Computed values

When a surface Co atom (bonded to 9 Co, and to N of the adsorbate; 0.2 Å above the adsorbate-free surface's top heavy atom; one of 2 alike) beside the adsorbed product of the step SiH3(NiPr2) → SiH3* + NiPr2* on adsorbate-free Co (0001) facet (1.19 nm⁻² coverage) is calculated with PBEsol ΔSCF on r2SCAN+rVV10 geometries (remark: its lab check passed, but had no case like this; its calibration, in a metal, may not carry over; the product may have lower forms; about the mean of a spin-split line), the Co 2p3/2 BE (vs. EF, one-point calibration to experiment) is 778.26 eV.